DFT results

InGaO2, freestanding sheet by HSEsol (remark: doubtful: this k-mesh is coarse for a metal) → work function 4.26 eV
rhombohedral In2Al3P2As3 (R3m, #160), (11-20) surface, film thickness 6.1 Å by DFT-LDA → surface energy 0.85 J/m2
monoclinic Be2Al3GaO8 (Pm, #6), Ge_Al (site 2 of 3), substitution level 1/9 by DFT (PBE) → lattice constant a 7.678 Å, lattice constant b 3.005 Å, lattice constant c 7.684 Å, mean distance from the doped site to its 4 nearest neighbours 1.893 Å, change in volume per atom 1.681 %
hexagonal MoN (P6_3/mmc, #194), Ti_Mo (site 1 of 2), substitution level 1/16 by DFT (PBEsol) → density of states within about 0.4 eV of the Fermi level 0.382 states/eV per atom
cubic RbAu (Pm-3m, #221), (110) surface, film thickness 14.8 Å by vdW-DF-C09 → electron affinity 2.61 eV
Ba2SrHfTi2O9 (Cmmm) by DFT (PBE) (remark: doubtful) → hole mass (harmonic mean over directions) 1.260 m_e
tetragonal LaCo2Ge2 (I4/mmm, #139), Bi_Ge, x_Bi = 25% by DFT (PBE) → lattice constant a 4.268 Å, lattice constant c 10.28 Å, mean distance from the doped site to its 4 nearest neighbours 2.603 Å, change in volume per atom 8.263 %
trigonal SnWS3Se (P3m1, #156), P_Se, substitution level 1/4 by MACE-MPA-0+D3(BJ) (machine-learned potential) → substitution energy 0.83 eV
α-cristobalite SiO2 (P4_32_12, #96), (001) surface, film thickness 8.8 Å by DFT-LDA → ionization energy 8.33 eV; vs experiment: SiO2 (amorphous): ionisation energy 9.4 eV
FeCl3, freestanding sheet by DFT (PBE) → lattice constant a 6.194 Å, height between the outermost atoms 2.724 Å
orthorhombic RhIr3O8 (Cmmm, #65), Rh_Ir^0 (site 1 of 2), 24-atom cell, chemical potentials of the pure elements by DFT-LDA (remark: doubtful) → defect formation energy -0.05 eV
CdI2-type MgBr2 (P-3m1, #164), freestanding sheet, N = 2 layers by r2SCAN+D3(BJ) → electron affinity 2.16 eV
rhombohedral InSbSe3 (R3m, #160), freestanding sheet, 1L nanosheet by DFT-LDA → mean electron mass 0.14 m_e
trigonal Ga2SiTe (P3m1, #156), (11-20) surface, film thickness 8.3 Å by DFT (PBE) → electron affinity 3.98 eV
orthorhombic InSe (Pnnm, #58) by PBE0@PBE → theoretical band gap 2.08 eV; vs experiment: InSe (layered): band gap 1.29 eV (indirect)
cubic LaFe4P12 (Im-3, #204), La_Fe^0, 34 atoms per supercell by DFT (PBE) → density of states within about 0.4 eV of the Fermi level 0.149 states/eV per atom